Calculated properties

Cl5 Cs4 Tl1 (I4), uniaxial [100] strain of -1.2% by r2SCAN -> static dielectric constant 8
CsNO3 (Pmmn), +2% biaxial strain in the (100) plane, other dimensions held by PBEsol -> static dielectric constant 8 [measured: unstrained CsNO3 (P31): static permittivity 9.4 (in the basal plane, 298 K, at 0.5 MHz)]
CsNaZnO2 (C2/c) by r2SCAN+D3(BJ)-ATM -> static dielectric constant 11
Al2 Ca1 O4 (P21/m), uniaxial [100] strain of +2.4%, laterally clamped by r2SCAN -> static dielectric constant 11
Au1 La1 Mg1 P2 (P3m1) by PBEsol (remark: doubtful) -> static dielectric constant 24
Mg1 S1 Te3 Zn3 (Pmm2) by r2SCAN -> static dielectric constant 10
Na3AuTe2 (R-3c) by PBEsol -> static dielectric constant 10
Mg1 Na2 Se4 Zr1 (P2/m), ε_biax = -0.5% in the (010) plane by PBEsol (remark: doubtful) -> static dielectric constant 38